LaRh2(10-10) surface (P6_3/mmc), 13.9 Å thin film / HSE06 / DOS near EF (about ±0.2 eV) 0.562 states/eV per atom
Sr3ZrAl2O9 (P-3m1) / rev-vdW-DF2 / DOS near EF (about ±0.4 eV) 0.542 states/eV per atom
Ba2Mn2As2O (C2/m), Cl_O, 1/4 substitution / HSE06 (remark: doubtful) / total spin moment per cell 0.000 Bohr magnetons / highest spin magnetic moment among all atomic sites 4.306 Bohr magnetons
Nb2Mo2CN3 (P3m1), V substituting for Nb (site 2 of 2), 25% V / PBEsol / DOS near EF (about ±0.4 eV) 0.450 states/eV per atom